First-principles data

ωB97X-D3(BJ) run on gaseous WBr4⁺, doublet, cation of: tungsten tetrabromide finished: distance from the tungsten centre to a ligand bromine atom = 2.315 Å, smallest Br–W–Br valence angle = 108 degrees, largest ∠Br–W–Br = 113 degrees
ωB97X-D3(BJ) run on the gas-phase abstraction WBr5 + CH3 → WBr4 + CH3Br finished: reacting W-Br bond length in reactant 1 = 2.39 Å, Mayer bond order of the first reactant's reacting tungsten–bromine bond = 1.20, atomic charge of W in the first reactant from Hirshfeld population analysis = 0.39 e